{"compound": "Hf2Pt2SSe7", "space_group": "P3m1", "method": "PBE+D3(BJ)", "formation energy [eV/atom]": -0.88}
{"compound": "Pb2ZrTiO6 (PZT 50/50)", "space_group": "#99", "method": "r²SCAN", "remark": "doubtful: it includes the strain energy of another functional's geometry", "formation energy [eV/atom]": -2.68}
{"compound": "ZnSnO2", "space_group": "P4mm", "method": "PBE+D3(BJ)", "formation energy [eV/atom]": -1.13}
{"compound": "Ti3Ge2Si", "space_group": "#194", "method": "AM05", "remark": "doubtful: it includes the strain energy of another functional's geometry", "formation energy [eV/atom]": -0.48}
{"compound": "hafnium carbide Hf3C2", "space_group": "#194", "method": "LDA", "remark": "doubtful: it includes the strain energy of another functional's geometry", "formation energy [eV/atom]": -0.79}
{"compound": "indium gallium aluminum phosphide In2Ga3AlP6", "space_group": "#156", "method": "PBE", "formation energy [eV/atom]": -0.36}
{"compound": "potassium lanthanum titanium oxide KLaTi2O6", "space_group": "#123", "method": "PBEsol", "formation energy [eV/atom]": -3.17}
{"compound": "epsilon-titanium monoxide", "measured": "TiO (phase not stated): formation enthalpy = -542.7 kJ/mol (298.15 K)", "method": "LDA", "formation energy [eV/atom]": -3.04}